| formula | space group | case | functional | remark | result |
|---|---|---|---|---|---|
| NiPd3Co3Fe7 | P4mm | - | DFT-PBE | doubtful: the average over energy may be far from the value at the Fermi level itself, and can even change the other way | mean density of states in a window of roughly ±0.4 eV centred on EF 0.886 states/eV per atom; spin polarization near the Fermi level -64.41 % |
| PdPtFe2 | P4/mmm | spins alternating (001) planes | DFT-PBE | - | mean density of states in a window of roughly ±0.4 eV centred on EF 0.893 states/eV per atom; maximum site-projected spin moment 2.933 μB |
| ordered NbAs0.5P0.5 | Cm | -3% uniaxial strain along [100] | DFT-PBE | - | mean density of states in a window of roughly ±0.4 eV centred on EF 0.277 states/eV per atom |
| AlFe2Mo | I4/mmm | - | DFT-PBE | - | mean density of states in a window of roughly ±0.4 eV centred on EF 0.661 states/eV per atom; maximum site-projected spin moment 1.227 μB |
| Ta3SbS10 | P4mm | - | r2SCAN+rVV10 | - | mean density of states in a window of roughly ±0.4 eV centred on EF 0.254 states/eV per atom |
| TaZr3Si8 | C222 | - | DFT-r2SCAN | - | mean density of states in a window of roughly ±0.4 eV centred on EF 0.232 states/eV per atom |
| V3TiO8 | P2/m | -2.25% biaxial strain in the (001) plane | DFT-PBEsol | - | mean density of states in a window of roughly ±0.4 eV centred on EF 0.438 states/eV per atom; spin polarization near the Fermi level 66.86 %; maximum site-projected spin moment 1.094 μB; E(ε) − E(0) 9.872 meV/atom; mean in-plane normal stress in the tension-positive convention -6.858 GPa |
| CrYO4 | I4_1/a | -1% biaxial strain in the (001) plane | PW91 | - | mean density of states in a window of roughly ±0.4 eV centred on EF 0.356 states/eV per atom; spin polarization near the Fermi level 94.18 %; maximum site-projected spin moment 0.908 μB |
| Rh2CuSe4 | Fd-3m | +0.8% biaxial strain in the (001) plane | DFT-r2SCAN | - | mean density of states in a window of roughly ±0.4 eV centred on EF 0.453 states/eV per atom; E(ε) − E(0) 1.059 meV/atom; mean in-plane normal stress in the tension-positive convention 1.109 GPa |
| RhCo | P63/mmc | - | DFT-r2SCAN | - | mean density of states in a window of roughly ±0.4 eV centred on EF 0.893 states/eV per atom; spin polarization near the Fermi level -46.78 %; maximum site-projected spin moment 2.114 μB |
| Pd2Te2SeS | P3m1 | P3m1 order with 50% unlike pairs | DFT (LDA) | - | mean density of states in a window of roughly ±0.4 eV centred on EF 0.404 states/eV per atom |
| orthorhombic Mo2C | - | - | DFT-PBEsol | - | mean density of states in a window of roughly ±0.4 eV centred on EF 0.562 states/eV per atom |
| Al7Au3Gd | R-3c | - | DFT-PBE | - | mean density of states in a window of roughly ±0.4 eV centred on EF 0.352 states/eV per atom; spin polarization near the Fermi level -39.76 %; maximum site-projected spin moment 6.989 μB |
| VNbCrN3 | P-6 | - | revPBE | - | mean density of states in a window of roughly ±0.4 eV centred on EF 0.358 states/eV per atom; spin polarization near the Fermi level 53.26 %; maximum site-projected spin moment 1.585 μB |
| PdPtSi2 | Cc | - | DFT-PBE | - | mean density of states in a window of roughly ±0.4 eV centred on EF 0.265 states/eV per atom; energy relative to the P21/m ordering 3.353 meV/atom |
| MnCoPt6 | P4mm | - | vdW-DF-cx | - | mean density of states in a window of roughly ±0.4 eV centred on EF 1.144 states/eV per atom; maximum site-projected spin moment 3.755 μB |